[HSE06] Cs3Au(CN)2 (P-3m1): calculated min. direct gap = 3.84 eV
[r²SCAN+U] MnTa3O5 (P-1): calculated min. direct gap = 1.54 eV